DFT results

According to PBEsol ΔSCF on r2SCAN+rVV10 geometries, a surface Zr atom (bonded to 5 O, and to O of the adsorbate; 1.0 Å below the adsorbate-free surface's top heavy atom) beside reacted tBuOH (split into C4H9O (on Zr) and H (on O)) on bare m-ZrO2(-111) surface (adsorption density 0.75 nm⁻²) (remark: its lab check passed, but had no case like this; its calibration, in a metal, may not carry over; other products may be lower; less sure for a transition metal in a compound) has an EB(Zr 3d5/2) (adsorbate-free surface E_vac = 0, calibrated to one experimental line) of 186.29 eV.